First-principles data

Compound, Space group, Case, Functional, Result
MoSi₂ (molybdenum silicide), I4/mmm, osmium diffusing interstitially, r²SCAN, Bader charge of Os in the lowest-energy configuration -3.06 e; magnetic moment of Os in the lowest-energy state 0.22 μ_B; defect relaxation volume in the ground state 29.5 Å³; shortest Os-Si distance in the lowest-energy state 2.18 angstrom; shortest Os-Mo distance in the lowest-energy state 2.67 angstrom
WN (tungsten nitride), Pm-3m, osmium replacing nitrogen, r²SCAN, "Bader charge on Os 0.43 e; Os site moment, m(Os) 0 μ_B; relaxation volume 7.2 Å³; minimum Os-N distance 2.10 angstrom"
TiSi (titanium silicide), Pnma, "osmium diffusion by exchange with a vacancy, on the Ti site, paired with a V_Ti, axes b < c < a", r²SCAN, Bader charge of Os in the lowest-energy configuration -0.97 e; magnetic moment of Os in the lowest-energy state 0 μ_B; defect relaxation volume in the ground state -7.1 Å³; shortest Os-Si distance in the lowest-energy state 2.47 angstrom